formula; symmetry; system; method; remark; result
Nb3S4; No. 164; 2D sheet, 2-layer; vdW-DF3-opt2; -; cleavage energy 0.41 J/m2
Ag6AsPS6; No. 146; -; DFT (LDA); doubtful: it includes the strain energy of another functional's geometry; energy of mixing from Ag3AsS3 and Ag3PS3 in the R3c structure -0.066 meV/atom
Pt2CuAl; No. 123; In_Cu, x_In = 25%; SCAN; -; density of states within about 0.4 eV of the Fermi level 0.225 states/eV per atom
Ag2HgSnS2Te2; C2; I substituting for S, 1 in 8; DFT-r2SCAN; -; "lattice constant a 13.94 Å; lattice constant b 6.163 Å; lattice constant c 6.166 Å; mean distance from the doped site to its 4 nearest neighbours 3.045 Å; change in volume per atom 3.379 %"